First-principles data

formula; symmetry; case; method; remark; E_seg at the site nearest the fault plane, negative for binding [eV]; segregation energy at the lowest-energy site near the fault (negative = bound) [eV]
TiN; Fm-3m, #225; substitutional C on the N site at the coherent (111) twin boundary with the mirror plane on the cation layer; RPBE on r²SCAN geometries; "not checked against measurements; the reference site may not be converged"; 0.078; -0.017